Computed values

compound	symmetry	case	method	remark	highest zone-center phonon frequency [cm⁻¹]
In2Ga2AsBi3	Pmm2	-	DFT-PBEsol	without LO-TO splitting	200
CoPt3Si8	Pm-3m	-	MACE-MPA-0 (machine-learned potential)	without LO-TO splitting	334
half-Heusler RhScTe	-	+2.25% biaxial strain in the (001) plane, other dimensions held	rev-vdW-DF2	without LO-TO splitting	202
Al2As3Ga2Sb	C2	-3% biaxial strain in the (001) plane, other dimensions held	DFT-PBEsol	without LO-TO splitting	380